Simulation summary

| Crystal | Symmetry | Method | DOS near EF (about ±0.4 eV) [states/eV per atom] |
|---|---|---|---|
| AgCuPt3W | I4/mmm | LDA | 0.651 |